Q: What does LAK on r²SCAN geometries give for an O atom (bonded to 4 In; 2.54 Å from the defect) at an O vacancy (charge +2; the missing O was bonded to 4 In; nearest metals In at 2.2 Å, In at 2.6 Å, In at 2.7 Å, In at 2.8 Å and In at 3.6 Å) in amorphous-phase In2O3 (remark: such values missed their lab check; a learned potential made the glass; includes a lasting rearrangement of the glass)?
A: The electric quadrupole coupling constant C_Q of the O-17 nucleus is -1.62 MHz.

Task: estimate the LAK on r²SCAN geometries result for an O atom (bonded to 2 In and 1 Zn; to 2 In and 2 Zn without the defect; 2.64 Å from the defect) at interstitial H (charge -1; as H on metal; nearest metals Zn at 1.7 Å, In at 2.0 Å, Zn at 2.7 Å, In at 2.8 Å and Zn at 2.9 Å) in indium zinc oxide (amorphous, 1 In per 2 Zn) (remark: such values missed their lab check; a learned potential made the glass; usually not the lowest form at this charge; includes a lasting rearrangement of the glass; the sign means little, as η is near 1).
Answer: electric quadrupole coupling constant C_Q of the O-17 nucleus -4.00 MHz

Q: What does r²SCAN give for an O atom (bonded to 1 In and 2 Ga; 2.74 Å from the defect) at an O vacancy holding one H (charge -1; as H on metal; the missing O was bonded to 1 In, 1 Ga and 1 Zn; nearest metals Ga at 1.8 Å, Zn at 2.1 Å, In at 2.6 Å, Zn at 3.0 Å and Ga at 3.2 Å) in amorphous In-Ga-Zn-O (In:Ga:Zn = 1:2:1) (remark: such values missed their lab check; a learned potential made the glass; it may ionize in a larger cell; metals trap two of the electrons, and in HSE06 such forms are almost never as stable as charge +1)?
A: The electric quadrupole coupling constant C_Q of the O-17 nucleus is 6.10 MHz and the asymmetry η_Q of the quadrupole coupling tensor is 0.41.

Task: estimate the LAK on r²SCAN geometries result for an O atom (bonded to 3 In; to 3 In and 1 Ga without the defect; 3.46 Å from the defect) at interstitial H (charge +1; as a hydroxyl; nearest metals In at 2.5 Å, In at 2.6 Å, In at 2.7 Å, In at 2.7 Å and Ga at 3.2 Å) in amorphous In-Ga oxide (In:Ga = 2:1) (remark: such values missed their lab check; a learned potential made the glass).
Answer: electric quadrupole coupling constant C_Q of the O-17 nucleus 3.26 MHz

Task: estimate the LAK on r²SCAN geometries result for an O atom (bonded to 2 In and 1 Ga; to 2 In, 1 Ga and 1 Zn without the defect; 3.30 Å from the defect) at an O vacancy with one H 3.9 Å away (charge -1; as H on metal; the missing O was bonded to 2 In and 1 Ga; the metals nearest to the vacant site are In at 1.6 Å, In at 2.0 Å, In at 2.9 Å, In at 3.5 Å and Ga at 3.5 Å) in low-density amorphous InGaZnO4 (5.24 g/cm³) (remark: such values missed their lab check; a learned potential made the glass; metals trap two of the electrons, and in HSE06 such forms are almost never as stable as charge +1).
Answer: electric quadrupole coupling constant C_Q of the O-17 nucleus 2.58 MHz

Task: estimate the LAK on r²SCAN geometries result for an O atom (bonded to 3 In; to 4 In and 1 Zn without the defect; 1.53 Å from the defect) at interstitial H (charge -1; as a hydroxyl; nearest metals Zn at 2.2 Å, In at 2.4 Å, In at 2.5 Å, In at 2.7 Å and In at 3.1 Å) in amorphous In-Zn oxide (In:Zn = 5:1) (remark: such values missed their lab check; a learned potential made the glass; the structure isn't a minimum in HSE06; it may ionize in a larger cell; metals trap two of the electrons, and in HSE06 such forms are almost never as stable as charge +1; includes a lasting rearrangement of the glass).
Answer: electric quadrupole coupling constant C_Q of the O-17 nucleus -1.32 MHz

Task: estimate the r²SCAN with semicore states result for an O atom (bonded to 1 In, 2 Ga and 1 Zn at 1.91 to 2.34 Å) in amorphous In-Ga-Zn-O (In:Ga:Zn = 2:3:1) (quenched sample no. 8, free of defects) (remark: such values missed their lab check; a learned potential made the glass; the sign means little, as η is near 1).
Answer: electric quadrupole coupling constant C_Q of the O-17 nucleus -1.93 MHz

Task: estimate the HSE06 on r²SCAN geometries result for an O atom (bonded to 3 Ga; 3.56 Å from the defect) at interstitial H (charge +1; as a hydroxyl; nearest metals Ga at 2.5 Å, Ga at 2.7 Å, Ga at 2.7 Å, In at 2.7 Å and Ga at 3.3 Å) in indium gallium oxide (amorphous, 1 In per 2 Ga) (remark: such values missed their lab check; a learned potential made the glass).
Answer: electric quadrupole coupling constant C_Q of the O-17 nucleus 6.77 MHz

Task: estimate the LAK on r²SCAN geometries result for an O atom (bonded to 3 In and 1 Zn; 3.21 Å from the defect) at interstitial H (charge -1; as a hydroxyl; nearest metals In at 2.3 Å, Zn at 2.4 Å, In at 2.5 Å, In at 2.7 Å and In at 2.9 Å) in amorphous In-Ga-Zn oxide (In:Ga:Zn = 10:1:1) (remark: such values missed their lab check; a learned potential made the glass; it may ionize in a larger cell; metals trap two of the electrons, and in HSE06 such forms are almost never as stable as charge +1; includes a lasting rearrangement of the glass; the sign means little, as η is near 1).
Answer: electric quadrupole coupling constant C_Q of the O-17 nucleus -2.84 MHz

Task: estimate the LAK on r²SCAN geometries result for an O atom (bonded to 1 Ga and 2 Zn at 1.81 to 1.89 Å) in gallium zinc oxide (amorphous, 2 Ga per 1 Zn) (quenched sample no. 6, free of defects) (remark: such values missed their lab check; a learned potential made the glass).
Answer: electric quadrupole coupling constant C_Q of the O-17 nucleus 3.42 MHz

Q: What does r²SCAN give for an O atom (bonded to 3 In; 3.67 Å from the defect) at an O vacancy holding one H (charge -1; as H on metal; the missing O was bonded to 3 In and 1 Zn; nearest metals In at 2.0 Å, In at 2.0 Å, Zn at 2.3 Å, In at 2.7 Å and Zn at 3.2 Å) in amorphous In-Ga-Zn-O (In:Ga:Zn = 4:2:3) (remark: such values missed their lab check; a learned potential made the glass; it may ionize in a larger cell; metals trap two of the electrons, and in HSE06 such forms are almost never as stable as charge +1)?
A: The electric quadrupole coupling constant C_Q of the O-17 nucleus is 4.11 MHz and the asymmetry η_Q of the quadrupole coupling tensor is 0.86.

Q: What does r²SCAN give for an O atom (bonded to 2 In and 2 Zn; 3.48 Å from the defect) at interstitial H (charge +1; as a hydroxyl; nearest metals Zn at 2.5 Å, In at 2.6 Å, In at 2.7 Å, In at 3.1 Å and Zn at 3.1 Å) in indium zinc oxide (amorphous, 2 In per 1 Zn) (remark: such values missed their lab check; a learned potential made the glass; includes a lasting rearrangement of the glass)?
A: The electric quadrupole coupling constant C_Q of the O-17 nucleus is 2.61 MHz and the asymmetry η_Q of the quadrupole coupling tensor is 0.50.

Q: What does r²SCAN with semicore states give for an O atom (bonded to 3 Ga at 1.83 to 2.02 Å) in amorphous Ga2O3 (defect-free, quenched sample 5) (remark: such values missed their lab check; a learned potential made the glass)?
A: The electric quadrupole coupling constant C_Q of the O-17 nucleus is 5.25 MHz.

Q: What does HSE06 on r²SCAN geometries give for an O atom (bonded to 3 Ga; 3.68 Å from the defect) at interstitial H (charge +1; as a hydroxyl; nearest metals Ga at 2.4 Å, Ga at 2.4 Å, Ga at 2.8 Å, Zn at 2.9 Å and Ga at 3.0 Å) in gallium zinc oxide (amorphous, 5 Ga per 1 Zn) (remark: such values missed their lab check; a learned potential made the glass)?
A: The electric quadrupole coupling constant C_Q of the O-17 nucleus is 5.77 MHz.

Task: estimate the r²SCAN result for an O atom (neighbours Ga at 1.89 Å (which has 4 O), Zn at 1.99 Å (4 O), Zn at 2.00 Å (4 O), Zn at 2.05 Å (4 O); 3.89 Å from the defect) at an O vacancy holding one H (charge +1; as H on metal; the missing O was bonded to 1 Ga and 3 Zn; nearest metals Ga at 1.8 Å, Zn at 2.3 Å, Zn at 2.4 Å, Zn at 2.5 Å and Zn at 3.6 Å) in gallium zinc oxide (amorphous, 1 Ga per 2 Zn) (remark: such values missed their lab check; a learned potential made the glass).
Answer: electric quadrupole coupling constant C_Q of the O-17 nucleus -2.09 MHz and asymmetry η_Q of the quadrupole coupling tensor 0.07

Task: estimate the LAK on r²SCAN geometries result for an O atom (bonded to 1 In, 1 Ga and 1 Zn; 2.67 Å from the defect) at an O vacancy with one H 2.2 Å away (charge -1; as H on metal; the missing O was bonded to 2 Ga and 1 Zn; the metals nearest to the vacant site are Ga at 1.6 Å, Zn at 1.7 Å, Ga at 2.7 Å, Zn at 3.1 Å and Zn at 3.2 Å) in amorphous In-Ga-Zn-O (In:Ga:Zn = 1:1:2) (remark: such values missed their lab check; a learned potential made the glass; metals trap two of the electrons, and in HSE06 such forms are almost never as stable as charge +1; includes a lasting rearrangement of the glass).
Answer: electric quadrupole coupling constant C_Q of the O-17 nucleus 3.83 MHz